[DFT-PBEsol] PbTa2O6 [P4/mmm] (remark: doubtful): me* = 0.43 m_0
[DFT (LDA)] Mg2Zn4Se4TeS [Cm, no. 8] (remark: doubtful: it includes the strain energy of another functional's geometry): enthalpy of formation = -0.77 eV atom⁻¹
[DFT-r2SCAN] CsPo [Fm-3m, no. 225]: cell volume per atom = 61.0 A^3/atom
[DFT (LDA)] Ca7Sb3O2 [I4/mmm]: cell volume per atom = 22.6 A^3/atom
[vdW-DF] NiAg2CuO4 [P2/m] (remark: doubtful: the run may have ended in a false, metastable or unconverged electronic or spin state): mean density of states in a window of roughly ±0.2 eV centred on EF = 0.756 states/eV per atom, DOS spin polarization near EF = 19.17 %, largest local spin magnetic moment μ_spin = 0.374 μB
[PET-MAD-S 1.6 (machine-learned potential)] NbSi6C3Ge4 [R3m, no. 160] (remark: without LO-TO splitting): maximum zone-center phonon frequency (no LO-TO splitting) = 808 cm^-1
[DFT-r2SCAN] IrCo2 [Fd-3m]: mean density of states in a window of roughly ±0.2 eV centred on EF = 0.731 states/eV per atom, DOS spin polarization near EF = -66.84 %, isotropic shear modulus μ (Hill approximation) = 104.8 GPa, E_VRH = 277.9 GPa, single-crystal elastic constant C11 = 382.6 GPa, single-crystal elastic constant C12 = 206.4 GPa
[WC] MnSnNi6 [P4/mmm, no. 123]: calculated E_gap = 0.00 eV